Computed values

1. CsBiGeS4 (P21): r2SCAN+rVV10 volumetric mass density 4.55 g/cm^3, formation energy with respect to competing phases -19 meV atom⁻¹, crystal binding energy relative to isolated atoms 3.61 eV per atom; vs measured: CsBiGeS4 (monoclinic): density = 4.482 g/cm³ (153 K, calculated from X-ray cell)
2. Au3In (No. 194), non-spin-polarized: r²SCAN volumetric mass density 15.85 g/cm^3, crystal binding energy relative to isolated atoms 3.30 eV per atom, density of states at the Fermi energy 0.33 per eV per atom
3. LiScTe2 (R-3m): r2SCAN+rVV10 volumetric mass density 4.95 g/cm^3, formation energy with respect to competing phases 16 meV atom⁻¹, crystal binding energy relative to isolated atoms 4.09 eV per atom
4. BiFe3O6 (No. 146): r2SCAN+U volumetric mass density 6.91 g/cm^3, formation energy with respect to competing phases 73 meV atom⁻¹